AgHf, thin film exposing the (001) face, ~13 Å thick, outermost Hf replaced by Ta by PBEsol+SOC → work function Φ 4.61 eV
MnCoS3(100) slab (space group P21/m, no. 11), d_slab = 17.0 Å by r²SCAN (remark: doubtful) → work function Φ 5.59 eV